Compound & Space group & Case & Theory & net magnetic moment μ [μB per atom] \\
\hline
FeAg & R-3m & +1.6% biaxial strain in the (10-10) plane, other dimensions held & LDA & 1.40 \\